Within r²SCAN, LiAuAl [P6_3/mmc, #194] is found to have a spectral width of the indefinite-permittivity range of 0.00 eV and a ⟨ε2^inter⟩ (800–2500 nm) of 43.
KCr2O4 [P2/m, #10] was studied in r2SCAN+U, where its distance between the nearest chromium and oxygen atoms equals 1.94 Å and its distance between the nearest potassium and oxygen atoms equals 2.70 Å.
Within r2SCAN+U, CdCrF5 [C2/c] is found to have a hole effective mass along a of 32 m0 and a hole eff. mass (b direction) of 43 m0.
Within r²SCAN, RaTiF6 [R-3m] is found to have an average Bader volume of Ra of 26.6 Å^3, an average Bader volume of Ti of 6.4 Å^3 and an average Bader volume of F of 14.7 Å^3.
Within r²SCAN, Cs2HfMo3O12 [C2/c] is found to have a CBM effective mass of 2.30 m0.
Within r²SCAN, ScTa2Ru3 [P4/mmm, #123] is found to have a Sc 3d PDOS at EF (states/eV/Sc atom) of 0.13, a Ta 5d PDOS at EF (states/eV/Ta atom) of 0.49 and a Ru 4d PDOS at EF (states/eV/Ru atom) of 0.41.
Within r²SCAN, Fe2IrGa [F-43m, #216] is found to have a Fe 3d PDOS at EF (states/eV/Fe atom) of 0.78, an Ir 5d PDOS at EF (states/eV/Ir atom) of 0.52, a Ga 4s PDOS at EF (states/eV/Ga atom) of 0.026 and a Ga 4p PDOS at EF (states/eV/Ga atom) of 0.18.
Sc3Fe2Ge4 [P-1, #2] was studied in r²SCAN, where its distance between the nearest iron and germanium atoms equals 2.35 Å and its distance between the nearest scandium and germanium atoms equals 2.79 Å.
Within r²SCAN, BaCuInSn2 [Imm2] is found to have a Ba 5d PDOS at EF (states/eV/Ba atom) of 0.23, a Cu 3d PDOS at EF (states/eV/Cu atom) of 0.062, an In 5s PDOS at EF (states/eV/In atom) of 0.053, an In 5p PDOS at EF (states/eV/In atom) of 0.29, a Sn 5s PDOS at EF (states/eV/Sn atom) of 0.046 and a Sn 5p PDOS at EF (states/eV/Sn atom) of 0.30.
Within r2SCAN+U, AgCuMnCl6 [C2/c, #15] is found to have a spin polarization of the current of 100 %.
Within r²SCAN, ZnSi2P3 [Imm2, #44] is found to have a ρ × λ (worst axis) of 237 ×10⁻¹⁶ Ω m².
Cs2TlNbS4 [C2/m, #12] was studied in r2SCAN+rVV10, where its 3p-projected electron count per S site in the occupied bands equals 4.7 and its band center ε_3p − E_VBM of occupied S states equals -1.54 eV.